Q: What does SevenNet-0 (machine-learned potential) give for a neutral K vacancy defect in K2AgVCl6 [P-3m1, No. 164] (30-atom cell, from the pure elements)?
A: The formation energy is 3.1 eV.

Q: What does r²SCAN+rVV10 give for Sb substituting for P (next to 4 In) in In3Ga4P4As3 [R3m] (1 in 12)?
A: The substitution energy is 0.9 eV.

Task: estimate the WC result for W4Ni3(010) surface [Cm, No. 8] (4.0 Å film) (remark: doubtful: the cell's symmetry or starting geometry may have kept it from a lower structure).
Answer: density of states within about 0.2 eV of the Fermi level 1.321 states/eV per atom

Task: estimate the r2SCAN result for Ag2Cr2TiSe6(10-10) surface [P-31m, No. 162] (10.8 Å film).
Answer: largest spin moment on one atom 3.098 μB

Task: estimate the PBEsol result for a Te-on-S substitution (site 2 of 3) in wurtzite-stannite Cu2CdSiS4 (1 in 16).
Answer: substitution energy 1.3 eV

Q: What does PBEsol give for CdCo2F6(10-10) surface [P-31m, No. 162] (4.5 Å film)?
A: The ionization energy is 5.0 eV.

Task: estimate the r²SCAN+D3(BJ) result for a neutral S vacancy defect (6-fold site) in ikunolite (Bi4S3) (28-atom cell).
Answer: mean outward shift of the defect site's first shell of neighbours -0.100 Å and largest shift of a host atom 0.175 Å

Q: What does r2SCAN give for the (110) surface of W5Cr [C2/m] (8.9 Å film)?
A: The mean distance to the nearest neighbour is 2.558 Å, the distance between the film's outermost nuclei is 7.558 Å and the shortest distance between two atoms is 2.439 Å.

Q: What does HSE06 give for Pt5Cu7(010) surface [C2/m, No. 12] (4.0 Å film)?
A: The density of states within about 0.2 eV of the Fermi level is 0.438 states/eV per atom.

Q: What does PBEsol+SOC give for MgNi3(10-10) surface [P63/mmc, No. 194] (8.9 Å film)?
A: The magnetic moment is 0.3 μB per atom.

Q: What does rev-vdW-DF2 give for AlInSi2S6 [P312, No. 149]?
A: The bulk modulus is 38 GPa.

Task: estimate the PBEsol result for Cd6Se5Te(10-10) surface [P31m, No. 157] (13.1 Å film).
Answer: surface energy 0.3 J/m²